Simulation summary

| Formula | Symmetry | Case | Method | Binding energy of a single interstitial B atom [eV] | Effective volume of one added boron atom [Å³] | Change in total magnetization of the cell upon insertion of one B atom [μB] |
|---|---|---|---|---|---|---|
| cubic AgPd3 | Pm-3m | B_i | DFT (r2SCAN) | 1.57 | 7.8 | -2.61 |
| L12 LaPd3 | Pm-3m | interstitial B | BEEF-vdW | 0.50 | 5.9 | 0.00 |